{"formula": "Bi₂Mg₂Sr", "sg": "P3̄m1", "xc": "PBEsol", "electron effective mass [m_e]": 0.03}
{"formula": "Zr₂SnCaO₆", "sg": "Pmm2", "xc": "WC", "remark": "doubtful: it relaxed to a cell whose proportions differ from the given one's by over 8%", "electron effective mass [m_e]": 0.81}
{"formula": "WTiO₅", "sg": "Pmn2₁", "case": "+1.5% biaxial strain in the (100) plane, other dimensions held", "xc": "PBE", "electron effective mass [m_e]": 0.82}
{"formula": "HgMgS₂", "sg": "R3m", "xc": "GLLB-SC", "electron effective mass [m_e]": 0.16}
{"formula": "yttrium orthoaluminate", "sg": "I4/mcm", "xc": "MS2", "electron effective mass [m_e]": 0.64}
{"formula": "YbNb2O6", "sg": "P4/mmm", "xc": "LAK", "remark": "doubtful", "electron effective mass [m_e]": 0.44}
{"formula": "Tl₃AsO₃", "sg": "R3m", "xc": "rSCAN", "electron effective mass [m_e]": 0.63}
{"formula": "Ga₄InP₅", "sg": "I4̄", "case": "on the lattice of InGa4As5", "xc": "PBEsol", "electron effective mass [m_e]": 0.05}
{"formula": "Al₃YLa₂O₉", "sg": "P4/mmm", "xc": "PBEsol", "electron effective mass [m_e]": 0.51}
{"formula": "Ga5AlN6", "sg": "R3", "case": "-0.8% biaxial strain in the (0001) plane", "xc": "r2SCAN", "electron effective mass [m_e]": 0.21}
{"formula": "Hf₃Sr₂BaO₉", "sg": "P4/mmm", "xc": "optB88-vdW", "electron effective mass [m_e]": 0.46}
{"formula": "Ba₂AsTaS₆", "sg": "R3̄", "xc": "PBE", "electron effective mass [m_e]": 0.17}
{"formula": "SnBiSbS₄", "case": "two-dimensional crystal", "xc": "GLLB-SC", "electron effective mass [m_e]": 0.20}
{"formula": "β-tin monosulfide", "sg": "Cmcm", "case": "+2.4% uniaxial strain along [001]", "experimental value": "unstrained SnS (Pnma): electron mass 0.45 m_e (density-of-states, approximate)", "xc": "rev-vdW-DF2", "electron effective mass [m_e]": 0.21}
{"formula": "SnHfO₄", "sg": "Cmmm", "case": "+2% uniaxial strain along [010]", "xc": "PBEsol", "electron effective mass [m_e]": 0.33}
{"formula": "TiHfPb₂O₆", "sg": "P4mm", "xc": "PBE+U", "electron effective mass [m_e]": 0.31}